Calculations on ruthenium occupying aluminum sites at a Σ7 (321)/[-111] symmetrical tilt boundary in RuAl with the CsCl structure (areal solute density 1.0 atoms/nm²) with r²SCAN (remark: not checked against measurements) yield a segregation energy from the same sort of site in bulk RuAl (negative if bound) at the most stable site of -0.30 eV.